DFT results

Crystal & System & Theory & Remark & Adsorption energy penalty vs. the clean surface (positive = weaker binding) [eV] \\
\hline
N(CH3)2 adsorbed on Mo(321) with an C precoverage of 7.2 nm⁻² & 1.67 nm² cell & rev-vdW-DF2 & this method missed its lab check on clean surfaces; the surface itself rearranges; the clean surface's cell may differ in width & -0.44 \\
CCC adsorbed on Ru(10-15) with an O precoverage of 14.8 nm⁻² & 1.35 nm² cell & r²SCAN+rVV10//rev-vdW-DF2 & the same calculation in rev-vdW-DF2 missed its lab check on clean surfaces; the surface itself rearranges; the layer rearranges into a higher form than its reference, and a lower one may exist; the search may have missed a lower arrangement of the layer & 3.83 \\